First-principles data

trigonal K<sub>2</sub>ZnCoH<sub>6</sub> [P-3m1, no. 164] by PBEsol => bulk modulus B 29 GPa